Computed values

r2SCAN on an unrelaxed geometry taken from a crystal run on gaseous Cr(C13H15)2 (C13H15 has SMILES CC(C)(C)[c-]1ccc2ccccc21), from the crystal with space group P21/c, 2 formula units per primitive cell finished: E(S = 1) − E(S = 2) = 57 kJ/mol, E(S = 0) − E(S = 2) = 168 kJ/mol